DFT results

crystal & method & interface energy per unit area [J/m2] \\
\hline
Nb$_{3}$Ga$_{2}$ on GaSb(110) & r²SCAN & 1.10 \\
TaPt$_{2}$ on ZnSe(001) & r²SCAN & 1.27 \\
LaSi on BeTe(001) & r²SCAN & -0.53 \\
TiGa$_{3}$ on c-BN(110) & r²SCAN & 3.37 \\
ZrW$_{2}$ on CdSe(0001) & r²SCAN & 0.25 \\
Cu on ZnS(110) & r²SCAN & 1.20 \\
Sc$_{3}$Si$_{5}$ on CdSe(0001) & r²SCAN & -0.69 \\
TaC on α-Ga$_{2}$O$_{3}$(0001) & r²SCAN & -0.93 \\